DFT results

Calculations on W2Ge (P-1) with r2SCAN meta-GGA yield a formation energy of 0.13 eV per atom.
Calculations on LaNbS3 (Pnma) with r2SCAN+rVV10 yield a volume of 21.6 Å³ per atom.
Calculations on FePtAl2 (Fm-3m) with r2SCAN meta-GGA yield a formation energy of -0.69 eV per atom.
Calculations on Mn7Fe16O32 (P-1) with r2SCAN+U yield a shear modulus of 67 GPa and a Young's modulus of 176 GPa.
Calculations on WFeSi (Pnma) (non-spin-polarized) with r2SCAN meta-GGA yield a shear modulus of 138 GPa and a Young's modulus of 358 GPa.
With r2SCAN meta-GGA, we obtain for BaLa3Y2ScHfO12 (P1) a bulk modulus of 152 GPa.
With r2SCAN meta-GGA, we obtain for Ca4O3 (P4/mmm) a density of 2.98 g/cm³, an energy above competing phases of 111 meV/atom and a cohesive energy of 5.06 eV/atom.
Calculations on BeMnAl2O6 (I4_1/amd) with HSE06 hybrid DFT yield a volume of 8.9 Å³ per atom.
With r2SCAN meta-GGA, we obtain for Cr2Si (Pnma) a formation energy of -0.11 eV per atom.
With r2SCAN meta-GGA, we obtain for gadolinium disulfide (P2_1/c) a bulk modulus of 83 GPa.
With r2SCAN+rVV10, we obtain for YBi2SbTe6 (C2/m) a net magnetic moment of 0.00 μB per atom.
With r2SCAN+U, we obtain for CsFeO2 (Pna21) a volume of 19.9 Å³ per atom.
Calculations on ruthenium monoboride (P6_3/mmc) with r2SCAN meta-GGA yield a volume of 10.1 Å³ per atom.
With r2SCAN meta-GGA, we obtain for OsNbO4 (C2/m) a density of 8.54 g/cm³, an energy above competing phases of 176 meV/atom, a cohesive energy of 6.22 eV/atom and a states at Fermi level of 0.37 per eV per atom.
Calculations on vanadium dioxyfluoride (C2) with r2SCAN meta-GGA yield a net magnetic moment of 0.00 μB per atom.
Calculations on a (110)-oriented surface of Ti12Cr12C5 (F-43m) with r2SCAN meta-GGA yield a surface energy of 2.24 J/m².